low-density non-crystalline InGaZnO4 (mass density 5.53 g/cm³), O atom (bonded to 1 In, 1 Ga and 1 Zn; to 1 In, 1 Ga and 2 Zn without the defect; 2.98 Å from the defect) at an O vacancy (charge +2; the missing O was bonded to 2 In and 1 Ga; nearest metals In at 2.4 Å, In at 2.5 Å, Ga at 2.9 Å, Ga at 3.0 Å and Zn at 3.1 Å) | HSE06 on r2SCAN geometries (remark: such values missed their lab check; a learned potential made the glass) | quadrupole coupling C_Q of ¹⁷O 5.43 MHz